{"compound": "tetragonal As₄BeSi₂Zn", "space_group": "I4̄, tetragonal", "system": "Ga incorporated on the Zn sublattice (Ga_Zn), 1 in 4", "method": "PBEsol", "ΔE_sub [eV]": 0.69}
{"compound": "tetragonal Al₄CoGe₂Sc₂", "space_group": "I4/mmm, tetragonal", "system": "Cu incorporated on the Ge sublattice (Cu_Ge), 1 in 8", "method": "HSE06", "ΔE_sub [eV]": 1.18}
{"compound": "tetragonal Ga₂Te₅", "space_group": "I4/m, tetragonal", "system": "Sc incorporated on the Ga sublattice (Sc_Ga), 1 in 8", "method": "SG4", "remark": "doubtful: it includes the strain energy of another functional's geometry", "ΔE_sub [eV]": -1.36}
{"compound": "Pb5SnS5Se", "space_group": "P3m1", "system": "Ag substituting for Sn, 1 in 4", "method": "r2SCAN", "remark": "doubtful", "ΔE_sub [eV]": 0.65}